DFT results

GGA-PBEsol gives InFeF$_6$ (#2) (ε_[11$\bar{2}$0] = -1%, uniaxial) a volume of 14.1 Å³/atom.